Calculated properties

According to r²SCAN + spin-orbit coupling, Y2Cu2O2TeS in P4mm has a VB spin splitting of 0.00 meV, a VB spin-splitting coefficient α of 0.06 eV Å and a conduction band spin-splitting energy of 0.00 meV.

At the r²SCAN + spin-orbit coupling level, triclinic RaGa2SiS6 in No. 1 shows a VB spin splitting of 9 meV and a conduction band spin-splitting energy of 0.00 meV.

At the DFT (r2SCAN) level, BiCm3O3 in C2/m shows an average Bader charge of Bi of -1.46 e, a mean net atomic charge of curium from Bader analysis of 1.87 e and an average Bader charge of O of -1.38 e.

At the r²SCAN+rVV10 level, triclinic C15H12FN3O2 in No. 2 shows a distance between the nearest hydrogen and nitrogen atoms of 1.01 Å, a distance between the nearest carbon and hydrogen atoms of 1.08 Å, a distance between the nearest carbon and nitrogen atoms of 1.16 Å, a distance between the nearest carbon and oxygen atoms of 1.22 Å, a distance between the nearest carbon and fluorine atoms of 1.35 Å and a smallest carbon–carbon separation d_min of 1.38 Å.